Calculated properties

Compound  Space group  Theory  Remark  Result
BiGa  P6_3/mmc  MACE-MPA-0 (machine-learned potential)  doubtful: it relaxed to a cell whose proportions differ from the given one's by over 8%  compression modulus 44 GPa
PbLiAs  P4_2/mmc  PBEsol  -  average DOS within approximately ±0.2 eV of the Fermi level 0.225 states/eV per atom